Computed values

| formula | system | method | remark | O K-edge XAS peak position (5th of 5 peaks) [eV] |
|---|---|---|---|---|
| amorphous GaZnO_x (Ga/Zn = 5/1) | O atom (neighbours Ga at 1.85 Å (which has 5 O), Ga at 1.87 Å (4 O), Ga at 2.02 Å (5 O); 1.45 Å from the defect) at an O vacancy (charge +2; the missing O was bonded to 3 Ga; nearest metals Ga at 1.8 Å, Ga at 2.0 Å, Ga at 2.4 Å, Ga at 3.2 Å and Ga at 3.2 Å), 1 eV broadening, energies calibrated against the measured ZnO peak | r2SCAN with half a core hole | such values missed their lab check; a learned potential made the glass | 545.8 |
| amorphous indium gallium zinc oxide with an atomic ratio of In:Ga:Zn = 3:1:1 | O atom (neighbours Ga at 1.93 Å (which has 5 O), Zn at 2.08 Å (5 O), In at 2.18 Å (6 O), In at 2.34 Å (6 O)), pristine structure from quench run 7, 1 eV line broadening, absolute energy scale set by the measured peak of ZnO | r2SCAN with a full core hole | such values missed their lab check; a learned potential made the glass | 545.5 |
| amorphous InZnO_x (In/Zn = 2/1) | O atom (neighbours Zn at 1.92 Å (which has 4 O), In at 2.05 Å (5 O), In at 2.12 Å (5 O); 2.5 Å from the defect) at an O vacancy (charge +2; the missing O was bonded to 3 In and 1 Zn; nearest metals In at 2.3 Å, In at 2.5 Å, In at 2.6 Å, In at 2.8 Å and Zn at 2.9 Å), 1 eV broadening, energies calibrated against the measured ZnO peak | LAK with a full core hole on r2SCAN geometries | such values missed their lab check; a learned potential made the glass; includes a lasting rearrangement of the glass | 545.5 |
| amorphous GaZnO_x (Ga/Zn = 1/5) | O atom (neighbours Zn at 1.82 Å (which has 3 O), Zn at 2.00 Å (4 O), Zn at 2.06 Å (4 O), Zn at 2.16 Å (4 O); 2.46 Å from the defect) at an O vacancy (charge +2; the missing O was bonded to 4 Zn; nearest metals Zn at 2.1 Å, Zn at 2.3 Å, Zn at 2.3 Å, Zn at 2.4 Å and Zn at 2.9 Å), 1 eV broadening, energies calibrated against the measured ZnO peak | r2SCAN with a full core hole | such values missed their lab check; a learned potential made the glass | 545.3 |